First-principles data

amorphous indium-zinc oxide (1:5 In:Zn), Zn atom (bonded to 4 O; 3.46 Å from the defect) at an O vacancy (charge +2; the missing O was bonded to 4 Zn; nearest metals Zn at 2.1 Å, Zn at 2.4 Å, Zn at 2.5 Å, Zn at 3.1 Å and Zn at 3.2 Å) | HSE06 on r2SCAN geometries (remark: such values missed their lab check; a learned potential made the glass; includes a lasting rearrangement of the glass) | electric quadrupole interaction constant C_Q(⁶⁷Zn) 23.5 MHz
amorphous Ga-Zn oxide (Ga:Zn = 2:1), Zn atom (bonded to 4 O; 3.76 Å from the defect) at an O vacancy with one H 4.1 Å away (charge -1; as H on metal; the missing O was bonded to 2 Ga and 1 Zn; the metals nearest to the vacant site are Zn at 1.3 Å, Ga at 1.4 Å, Ga at 2.5 Å, Ga at 3.3 Å and Ga at 3.7 Å) | LAK on r2SCAN geometries (remark: such values missed their lab check; a learned potential made the glass; metals trap two of the electrons; includes a lasting rearrangement of the glass) | electric quadrupole interaction constant C_Q(⁶⁷Zn) -26.9 MHz
amorphous indium-zinc oxide (5:1 In:Zn), Zn atom (neighbours O at 1.92, 1.92 and 1.93 Å; H at 1.70 Å; nearest metal In at 2.97 Å; 1.7 Å from the defect) at interstitial H (charge -1; as H on metal; nearest metals Zn at 1.7 Å, In at 1.9 Å, In at 2.3 Å, In at 3.1 Å and In at 3.4 Å) | r2SCAN (remark: such values missed their lab check; a learned potential made the glass; usually not the lowest form at this charge) | electric quadrupole interaction constant C_Q(⁶⁷Zn) 19.3 MHz | quadrupolar asymmetry parameter ηQ 0.25
amorphous mixed oxide of indium, gallium and zinc in the atomic proportions 2:1:3, Zn atom (bonded to 4 O; 3.65 Å from the defect) at interstitial H (charge -1; as H on metal; nearest metals Zn at 1.7 Å, Zn at 1.8 Å, Zn at 1.9 Å, Ga at 3.5 Å and In at 3.5 Å) | LAK on r2SCAN geometries (remark: such values missed their lab check; a learned potential made the glass; usually not the lowest form at this charge; includes a lasting rearrangement of the glass; the sign means little, as η is near 1) | electric quadrupole interaction constant C_Q(⁶⁷Zn) -16.4 MHz
amorphous Ga-Zn oxide (Ga:Zn = 1:2), Zn atom (bonded to 4 O; 3.61 Å from the defect) at interstitial H (charge -1; as H on metal; nearest metals Ga at 1.6 Å, Zn at 1.7 Å, Zn at 2.8 Å, Ga at 3.1 Å and Zn at 3.4 Å) | r2SCAN (remark: such values missed their lab check; a learned potential made the glass; usually not the lowest form at this charge; includes a lasting rearrangement of the glass) | electric quadrupole interaction constant C_Q(⁶⁷Zn) -12.4 MHz | quadrupolar asymmetry parameter ηQ 0.24
amorphous In-Zn oxide (In:Zn = 1:3), Zn atom (bonded to 5 O at 1.96 to 2.16 Å), defect-free, quenched sample 6 | r2SCAN with semicore states (remark: such values missed their lab check; a learned potential made the glass) | electric quadrupole interaction constant C_Q(⁶⁷Zn) 26.5 MHz
amorphous indium-zinc oxide (1:1 In:Zn), Zn atom (with a share of the trapped electrons; neighbours O at 1.87, 1.94 and 2.05 Å; nearest metal In at 2.71 Å; 2.23 Å from the defect) at an O vacancy (charge 0; the missing O was bonded to 1 In and 3 Zn; nearest metals In at 1.5 Å, Zn at 1.9 Å, Zn at 2.2 Å, Zn at 2.9 Å and Zn at 3.3 Å) | r2SCAN (remark: such values missed their lab check; a learned potential made the glass) | electric quadrupole interaction constant C_Q(⁶⁷Zn) -29.9 MHz | quadrupolar asymmetry parameter ηQ 0.57
amorphous Ga-Zn oxide (Ga:Zn = 1:5), Zn atom (neighbours O at 1.92, 1.96 and 1.99 Å; H at 1.61 Å; nearest metal Zn at 2.84 Å; 1.61 Å from the defect) at an O vacancy holding two H (charge 0; as two H on metals; the missing O was bonded to 4 Zn; nearest metals Zn at 1.6 Å, Zn at 2.1 Å, Zn at 2.1 Å, Zn at 2.7 Å and Zn at 3.5 Å) | r2SCAN (remark: such values missed their lab check; a learned potential made the glass; includes a lasting rearrangement of the glass) | electric quadrupole interaction constant C_Q(⁶⁷Zn) 14.5 MHz | quadrupolar asymmetry parameter ηQ 0.60
amorphous mixed oxide of indium, gallium and zinc in the atomic proportions 5:1:6, Zn atom (bonded to 5 O at 1.99 to 2.27 Å) (the lower in coupling of 2 such), quenched, defect-free, sample ID 6 | LAK on r2SCAN geometries (remark: such values missed their lab check; a learned potential made the glass) | electric quadrupole interaction constant C_Q(⁶⁷Zn) 13.4 MHz
amorphous indium-zinc oxide (1:2 In:Zn), Zn atom (bonded to 4 O; 3.94 Å from the defect) at an O vacancy holding one H (charge +1; as H on metal; the missing O was bonded to 2 In and 2 Zn; nearest metals Zn at 1.9 Å, In at 2.0 Å, Zn at 2.3 Å, In at 2.4 Å and Zn at 3.3 Å) | LAK on r2SCAN geometries (remark: such values missed their lab check; a learned potential made the glass; the sign means little, as η is near 1) | electric quadrupole interaction constant C_Q(⁶⁷Zn) -11.6 MHz
amorphous In-Ga-Zn oxide (In:Ga:Zn = 1:1:2), Zn atom (neighbours O at 1.88, 2.06 and 2.07 Å; H at 1.61 Å; nearest metal Zn at 2.76 Å; 1.61 Å from the defect) at an O vacancy holding two H (charge 0; as two H on metals; the missing O was bonded to 1 In, 1 Ga and 2 Zn; nearest metals In at 2.1 Å, Zn at 2.1 Å, Zn at 2.1 Å, Ga at 2.5 Å and Zn at 3.4 Å) | r2SCAN (remark: such values missed their lab check; a learned potential made the glass) | electric quadrupole interaction constant C_Q(⁶⁷Zn) 24.3 MHz | quadrupolar asymmetry parameter ηQ 0.87
amorphous InGaZnO4 of low density (5.24 g/cm³), Zn atom (bonded to 5 O; 3.66 Å from the defect) at an O vacancy with one H 2.8 Å away (charge -1; as H on metal; the missing O was bonded to 2 Ga and 2 Zn; the metals nearest to the vacant site are Ga at 1.5 Å, Ga at 1.6 Å, Zn at 2.5 Å, Zn at 2.8 Å and Ga at 3.6 Å) | LAK on r2SCAN geometries (remark: such values missed their lab check; a learned potential made the glass; metals trap two of the electrons, and in HSE06 such forms are almost never as stable as charge +1) | electric quadrupole interaction constant C_Q(⁶⁷Zn) 9.6 MHz